According to AM05, BiCu2Ga (P-6m2, #187) (remark: doubtful) has a density of states within about 0.4 eV of the Fermi level of 0.307 states/eV per atom.
According to LDA, a neutral Mg vacancy (site 2 of 2) in Mg3ZnO4 (R-3m) (32-atom cell, from the pure elements) (remark: doubtful: it includes the strain energy of another functional's geometry) has a defect formation energy of 8.5 eV.
At the PET-OMat-S (machine-learned potential) level, AgAuNb2Sc2 (Cm, #8) shows a volume of 19 Å³ per atom.
According to LAK, the point defect S_i^0 in ordered SnS1.5Te0.5 (Ima2, #46) (24-atom cell, μ_i = μ_i(pure element)) (remark: doubtful: it includes the strain energy of another functional's geometry) has a defect formation energy of 0.5 eV.
At the GGA-PBE level, h-Al2Ti(010) surface (t_film = 12.2 Å) shows a surface energy of 1.6 J/m².
According to GGA-PBEsol, GaInO3 (R-3, #148) has a density of 6.942 g/cm³, a mean distance to the nearest neighbour of 1.986 Å, a lattice constant a of 5.233 Å, a lattice constant c of 14.07 Å and a mean distance from In to its 6 nearest neighbours of 2.186 Å.
According to PBE+D3(BJ), S2SeSn2Te (Cm, #8) has a volume of 25 Å³ per atom.
According to GGA-PBE, MgO3Si (C2/m, #12) has an energy of formation of -2.7 eV per atom. When MgO3Si (enstatite, Pbca) is measured, the formation enthalpy is -1549 kJ/mol (298 K).
According to GGA-PBEsol, ScAl2N3 (Cmc21) has an energy of formation of -1.6 eV per atom.
According to HSE06@PBE, GeSeSnTe(11-20) surface (R3m, #160) (t_film = 8.4 Å) has an ionization potential of 4.8 eV.
According to GGA-PBEsol, CoO2Pt delafossite has a volume of 10 Å³ per atom.
At the GGA-PBEsol level, a neutral Li interstitial in Al6N5P (P3m1) (36-atom cell, from the pure elements) shows a defect formation energy of 1.3 eV.
According to GGA-PBEsol, ZrTi2N3 (P-3m1) has an energy of formation of -1.9 eV per atom.
According to SCAN, the point defect P_Te in BiCuOTe (P4/nmm, #129) (1 in every 8 substituted) has a density of states within about 0.4 eV of the Fermi level of 0.171 states/eV per atom.
According to GGA-PBEsol, the (100) surface of MgZn3S4 (Pmn21) (7.7 Å film) has an ionization potential of 6.2 eV.
At the r²SCAN level, C5Ge3PbSi4Sn3 (Pm, #6) shows a density of states within about 0.4 eV of the Fermi level of 0.166 states/eV per atom and an energy of mixing from Sn4Si4C5Ge3 and Pb4Si4C5Ge3 in the Pm structure of -22.36 meV/atom.
At the GGA-PBEsol level, Al4PtRh2Ru (P4mm, #99) shows a lattice constant a of 3.015 Å, a lattice constant c of 11.79 Å, a density of 9.452 g/cm³, a mean distance to the nearest neighbour of 2.563 Å and a mean distance from Pt to its 8 nearest neighbours of 2.637 Å.
According to GGA-PBE, ZrTiSi2 (Pmn21) has an energy of formation of -0.8 eV per atom.
According to r²SCAN, xenotime O4PY(110) surface (t_film = 12.2 Å) has an electron affinity of 2.2 eV.
At the GGA-PBE level, CoFe3 (Cmmm, #65) shows a net moment of 2.3 μB per atom. In the lab, CoFe3 (phase not stated) shows a saturation moment per atom of 2.5 μB (approximate peak value of Fe-Co alloys near this composition).
According to r²SCAN, the point defect B_i^0 in Al5BN6 (R3, #146) (cell size N_atoms = 48) has a net spin moment of the cell of 1 μB and a largest spin moment on one atom of 0.268 μB.
According to revPBE, the (010) surface of TiO2-II (Pbcn) (11.0 Å film) has an ionization potential of 7.0 eV. As measured, TiO2 (phase not stated) has an ionisation energy of 7.3 eV.
At the GGA-PBE level, the point defect P_Ga^0 (site 2 of 4) in Al2Ga4N3P3 (P3m1, #156) (36-atom cell, μ_i = μ_i(pure element)) shows a defect formation energy of 0.7 eV.
According to r2SCAN+D3(BJ), M'-O4TaY(010) surface (P2/c, #13) (t_film = 16.6 Å) has a surface energy of 1.0 J/m².
According to GGA-PBE, the point defect Al_Ru^0 in C54 Al2Ru (Ru-rich environment, 24 atoms per supercell) (remark: doubtful: it includes the strain energy of another functional's geometry) has a defect formation energy of 5.0 eV.
According to LDA, the point defect V_C^0 (site 1 of 2) in 4H-CSi (C-rich environment, 32 atoms per supercell) (remark: doubtful: it includes the strain energy of another functional's geometry) has a defect formation energy of 4.2 eV.
At the Stillinger-Weber (force field) level, ordered Cd0.8Hg0.2Te (I-4, #82) shows a lowest optical phonon at the zone centre (negative if imaginary) of 63.84 cm⁻¹.
According to GGA-PBE, GeSiW(100) surface (I4mm, #107) (t_film = 9.9 Å) has a density of states within about 0.2 eV of the Fermi level of 0.571 states/eV per atom.
At the GGA-PBEsol level, the point defect N_S (site 4 of 8) in ordered Na0.75Li0.25S (P3m1, #156) (N doping level: 12.5%) shows a net spin moment of the cell of 1 μB and a largest spin moment on one atom of 0.446 μB.
At the AM05 level, the point defect Vac_Na^0 in H6Na3O7V (R3, #146) (34-atom cell, μ_i = μ_i(pure element)) (remark: doubtful: it includes the strain energy of another functional's geometry) shows a defect formation energy of 4.6 eV.
At the r2SCAN+D3(BJ) level, a sheet of CrSiTe3 (R-3) (1 layer) shows a largest spin moment on one atom of 3.321 μB.
At the PET-OMat-S (machine-learned potential) level, GePdPt (P-62m, #189) shows an energy of formation of -0.5 eV per atom.